DFT results

monoclinic RbNaTiO₃ (C2/c)
functional: HSE06
calculated bandgap energy: 5.32 eV

rhombohedral K₄Ba₃V₄O₁₅ (R3̄m)
functional: r2SCAN+U
magnetic moment per atom: 0.00 μB/atom

cubic WB₆ (Pm3̄m)
functional: r2SCAN
volume per atom: 9.7 Å³ per atom

tetragonal CdGa₂GeAs₄ (I4̄2m)
functional: HSE06
calculated bandgap energy: 0.91 eV